Calculated properties

Within DFT (LDA), Mg2SnGeN4 (Pc) (remark: doubtful: it includes the strain energy of another functional's geometry) is found to have a ΔHf of -0.77 eV atom⁻¹.

Co3Ge2SeS (R3m) was studied in DFT-PBE (remark: doubtful: it includes the strain energy of another functional's geometry), where its ΔHf equals -0.16 eV atom⁻¹.

Within PBE+D3(BJ), In4AlAs4Sb (I-4) is found to have a ΔHf of -0.18 eV atom⁻¹.

W12TaMo (P-1) was studied in DFT-PBEsol, where its ΔHf equals -0.04 eV atom⁻¹.

Within DFT-PBE, TiRuNb2O8 (C222) (remark: doubtful: it includes the strain energy of another functional's geometry) is found to have a ΔHf of -2.34 eV atom⁻¹.

Within DFT (LDA), CaSnGeO5 (C2/c) is found to have a ΔHf of -2.36 eV atom⁻¹.

CdGePAs (R3m) was studied in SevenNet-l3i5 (machine-learned potential), where its ΔHf equals -0.03 eV atom⁻¹.

Within revPBE, LaTaO4 (lanthanum orthotantalate) (Cmc21) (remark: doubtful: it includes the strain energy of another functional's geometry) is found to have a ΔHf of -3.08 eV atom⁻¹.

Ga5P3As2 (R3m) was studied in DFT-PBE, where its ΔHf equals -0.39 eV atom⁻¹.

Within DFT-PBE, Nb2CN (C2/m) is found to have a ΔHf of -0.82 eV atom⁻¹.

Within optB88-vdW, InGaS2 (P63mc) (remark: doubtful: it includes the strain energy of another functional's geometry) is found to have a ΔHf of -0.67 eV atom⁻¹.

MoN (molybdenum mononitride) (P63/mmc) was studied in DFT-PBEsol, where its ΔHf equals -0.60 eV atom⁻¹. Experimentally, MoN (phase not stated) has a formation enthalpy of -17 kcal/mol.

Within DFT (LDA), GaAlSb2 (R3m) is found to have a ΔHf of -0.17 eV atom⁻¹.

NbCo2Al (P4/mmm) was studied in PET-OMat-S (machine-learned potential), where its ΔHf equals -0.35 eV atom⁻¹.

La3Sc2GaTe9 (P31m) was studied in PET-MAD-S 1.6 (machine-learned potential) (remark: doubtful: it includes the strain energy of another functional's geometry), where its ΔHf equals -1.31 eV atom⁻¹.

Within rSCAN, NaLiMg2V2O8 (Amm2) (remark: doubtful: it includes the strain energy of another functional's geometry) is found to have a ΔHf of -2.71 eV atom⁻¹.

Within PET-OMAD-S (machine-learned potential), Cd3Hg3S3Te2Se (P31m) is found to have a ΔHf of -0.30 eV atom⁻¹.

Cu4ZnHgSi2Se8 (C2) was studied in DFT-PBEsol (remark: doubtful: it includes the strain energy of another functional's geometry), where its ΔHf equals -0.30 eV atom⁻¹.

A two-dimensional (2D) nanosheet of TaHfSe4 (P2/m) (1-layer-thick film) was studied in PET-OMat-S (machine-learned potential) (remark: doubtful: it includes the strain energy of another functional's geometry), where its ΔHf equals -1.05 eV atom⁻¹.

SnGeO4 (Pmn21) was studied in RPBE (remark: doubtful: it includes the strain energy of another functional's geometry), where its ΔHf equals -1.39 eV atom⁻¹.

Within DFT-PBE, Co9Ag2Cu (Pm) (remark: doubtful: it includes the strain energy of another functional's geometry) is found to have a ΔHf of 0.22 eV atom⁻¹.

Within DFT-PBE, Na2TaNbO6 (R3m) is found to have a ΔHf of -2.64 eV atom⁻¹.

Within DFT-r2SCAN, MoWPt3Au3 (I4mm) (remark: doubtful: it includes the strain energy of another functional's geometry) is found to have a ΔHf of 0.34 eV atom⁻¹.

Ag6GaSn (P-6m2) was studied in r2SCAN+rVV10, where its ΔHf equals 0.02 eV atom⁻¹.